{"formula": "corundum (aluminum(III) oxide)", "case": "Cl-Y pair (Cl_{O}–Y_{Al}), charge 0, spin 1/2, about C1 symmetry, nucleus: O with 3 Al at 1.80 to 1.91 Å and 1 Y at 2.16 Å, 2.16 Å from the atom with the most spin", "xc": "HSE06", "remark": "this charge is never the stable one; the sign means little, as η is near 1", "quadrupole coupling eQVzz/h of ¹⁷O [MHz]": -3.05, "field-gradient asymmetry η": 0.92}
{"formula": "monoclinic hafnium(IV) oxide", "sg": "P21/c, #14", "case": "Sn-N pair (Sn_{Hf}–N_{i}), charge 0, spin 1/2, about C1 symmetry, nucleus: O with 1 Sn at 2.02 Å and 2 Hf at 2.02 to 2.13 Å, 2.76 Å from the atom with the most spin", "xc": "r²SCAN on HSE06 geometries", "quadrupole coupling eQVzz/h of ¹⁷O [MHz]": -2.43, "net spin on the atom (in its Voronoi cell) [electrons]": 0.023}
{"formula": "m-zirconium(IV) oxide", "case": "N-N pair (N_{O}–N_{O}), charge +3, spin 1/2, on the O site with 3 Zr at a mean 2.09 Å and the O site with 3 Zr at a mean 2.09 Å, about C1 symmetry, nucleus: O with 4 Zr at 2.10 to 2.39 Å, 2.72 Å from the atom with the most spin", "xc": "r²SCAN on HSE06 geometries", "quadrupole coupling eQVzz/h of ¹⁷O [MHz]": 0.71, "net spin on the atom (in its Voronoi cell) [electrons]": 0.009}
{"formula": "HfSiO4 (hafnium(IV) silicate)", "sg": "I41/amd, #141", "case": "Al-B pair (Al_{Si}–B_{Si}), charge -1, spin 1/2, about Cs symmetry, nucleus: O with 1 Al at 1.73 Å and 2 Hf at 2.04 to 2.15 Å, 2.77 Å from the atom with the most spin, mean of 2 alike", "xc": "HSE06", "remark": "the sign means little, as η is near 1", "quadrupole coupling eQVzz/h of ¹⁷O [MHz]": 1.16, "field-gradient asymmetry η": 0.90}